Calculated properties

In1 O4 Sc1 Zn1 (R3m, #160), neutral missing Zn atom (v_{Zn}), 28-atom cell, μi = μi(pure element)
functional: DFT-PBEsol
defect formation enthalpy ΔHf: 5.9 eV

Sn2Si7C (P1), neutral Sn vacancy (site 2 of 2), 30-atom cell, from the pure elements
functional: DFT-PBEsol
defect formation enthalpy ΔHf: 1.1 eV

zincblende CdTe (F-43m, #216), neutral missing Cd atom (v_{Cd}), 32-atom supercell, Cd-rich conditions
functional: WC
defect formation enthalpy ΔHf: 2.3 eV

rocksalt ScN (Fm-3m, #225), neutral missing Sc atom (v_{Sc}), 32-atom supercell, Sc-rich conditions
functional: DFT (r2SCAN)
defect formation enthalpy ΔHf: 10.2 eV

ordered InP0.5Sb0.5 (P-4m2, #115), neutral antisite In on the Sb sublattice (In_{Sb}), 32-atom cell, μi = μi(pure element)
functional: DFT (r2SCAN)
remark: doubtful: it includes the strain energy of another functional's geometry
defect formation enthalpy ΔHf: 1.6 eV

stishovite (SiO2), neutral missing O atom (v_{O}), 24-atom supercell, Si-rich conditions
functional: WC
remark: doubtful: it includes the strain energy of another functional's geometry
defect formation enthalpy ΔHf: 2.4 eV

Al1 In1 O3 (R32, #155), neutral missing O atom (v_{O}) (next to 2 Al and 2 In), 40-atom cell, μi = μi(pure element)
functional: DFT-PBEsol
defect formation enthalpy ΔHf: 3.6 eV

Al3 As1 Ga3 Sb5 (P1, #1), neutral missing Al atom (v_{Al}) (site 3 of 3), 24-atom cell, μi = μi(pure element)
functional: PET-OMat-S (machine-learned potential)
defect formation enthalpy ΔHf: 2.1 eV